First-principles data

We ran DFT-HSE06 on InAl5P6 (R3) and found that its density is 2.832 g/cm³, its mean distance to the nearest neighbour is 2.381 Å, its lattice constant a is 6.776 Å, its lattice constant c is 19.27 Å and its mean distance from the Al site to its 4 nearest neighbours is 2.377 Å.

When FrYSe₂ (francium yttrium selenide) (R3̄m) is calculated with DFT-r2SCAN, the density is 5.832 g/cm³, the mean distance to the nearest neighbour is 3.093 Å, the lattice constant a is 4.259 Å, the lattice constant c is 25.56 Å and the mean distance from the Y site to its 6 nearest neighbours is 2.903 Å.